Within DFT-HSE06, a Hf atom (bonded to 5 O at 1.99 to 2.22 Å; 2.0 Å from the defect's centre; 2.6 Å into the amorphous HfO2 from the interface) at an O vacancy (charge +1; spin moment 1 μB; 0.9 Å into the amorphous HfO2 from the interface) in a stack of HfO2 on Si(001) (remark: one small model of the interface) is found to have a net charge on Hf from ground-state IAO population analysis of 1.55 e.

Within HISS, nickel replacing gallium in wurtzite gallium mononitride (net spin 3 μB at charge 0 and 2 μB at charge -1) (remark: such values missed their lab check) is found to have a vertical transition energy for radiative electron capture, initial charge state 0 of 1.77 eV, an E_abs for electron photoemission to the conduction band from q = -1 (vertical) of 2.99 eV, a vertical emission energy for radiative hole capture at charge state -1 of 1.06 eV and a vertical optical ionization energy, hole to the valence band, initial charge state 0 of 2.29 eV.

Within r2SCAN+rVV10, the etch step (*O)3Si(CH3) + H2O(g) → (*O)2Si(CH3)(OH) + *OH (H2O breaking the Si-O back bond) on amorphous SiO2 functionalized with Si-CH3 at 4.1 groups per nm² (at the Si that starts bonded to O at 1.61, O at 1.64, O at 1.66 and C at 1.84 Å, whose 1.66 Å bond breaks, 1.45 nm² cell) (remark: may include the release of crowding strain; one patch of a glass that a learned potential made; one site of one small amorphous model) is found to have a bond length d_Si–O in the product for the bond formed in the reaction of 1.64 Å and a bond length d_O–H in the product for the bond formed in the reaction of 0.97 Å.

The reaction [C2F3O2]* + Ru(tmm)(CO)3 → [C2F3O2]Ru(tmm)(CO)2* + CO (Ru(tmm)(CO)3 = tricarbonyl(trimethylenemethane)ruthenium) at a full inhibitor layer of CF3COOH (bound by CF3COOH + NH2* → C2O2F3* + NH3; 3.4 per nm²), less one molecule per cell, on amorphous Si3N4 with 4.3 NH2 and 4.3 NH per nm² (1.16 nm² cell, gas at 10 Pa) was studied in transition-state theory on rev-vdW-DF2//r2SCAN+rVV10 (remark: not checked against measurements; an unconfirmed saddle; its edge-sharing tetrahedra may be unusually reactive; one patch of a glass that a learned potential made; the separated products may be too high; the slab has a lower form; with estimated vibrations), where its common logarithm of the net per-site reaction rate in s⁻¹ at 150 °C, competition from other reactions ignored equals -15.9, its common logarithm of the net per-site reaction rate in s⁻¹ at 250 °C, competition from other reactions ignored equals -12.9 and its common logarithm of the net per-site reaction rate in s⁻¹ at 350 °C, competition from other reactions ignored equals -10.8.

Within scalar-relativistic r2SCAN, the silicon–rhenium neutral-atom pair in isolation (lowest electronic state found, relative to the separate atoms) (remark: not checked against measurements) is found to have an interatomic potential at 0.6 Å of 815.4 eV, an interatomic potential at 0.7 Å of 480.6 eV and an interatomic potential at 0.8 Å of 296.9 eV.

interstitial O at an asymmetric Σ33 GB in bcc Mo, 33.6° (-2 -13 5)/(-3 -3 2) (site ranked 66 of 90 from the most stable by a learned potential, 0.72 solute atoms per nm²) was studied in LAK + Landauer transport (remark: the same calculation in r2SCAN missed its lab check on pure metals' clean boundaries), where its ΔRA relative to the clean boundary equals 0.079 fΩ m², its AR equals 0.966 fΩ m², its mean electron reflection probability for incidence from the (-2 -13 5) grain equals 53.4 %, its mean electron reflection probability for incidence from the (-3 -3 2) grain equals 52.9 % and its area-normalised Landauer conductance, G/A equals 0.5499 ×10¹⁵ S/m².

Within HSE06-D3(BJ)//r2SCAN+rVV10, the reaction Hf* + 4 F* + Hacac(g) → HfF3(acac)(g) + HF(g) at the added Hf atom (originally bonded to 6 F) on HfF4(100) with one added HfF4 unit (1.52 nm² cell) (remark: r2SCAN+rVV10 missed its lab check on which materials etch) is found to have an energy change of the overall reaction per etched atom of 1.40 eV.

the intermediate in the aqueous cleavage of the Si-H bond of SiH(SiH3)2-H (a cluster model of silicon) by F⁻ (1 further explicit water, etchant at 1 mol/L, associative path; at this point: adduct) was studied in ωB97M-V/SMD//B3LYP-D4, where its Wiberg bond order between the central Si and the leaving H equals 0.91, its IAO net charge q(Si) of the central atom equals 0.41 e, its intrinsic atomic orbital (IAO) charge of the departing hydrogen equals -0.16 e and its WBI(Si–F, new bond) equals 0.26.